DFT results

formula & symmetry & theory & largest spin moment on one atom [μB] \\
\hline
HfTiV₂O₈ & P1 & HSEsol & 1.022 \\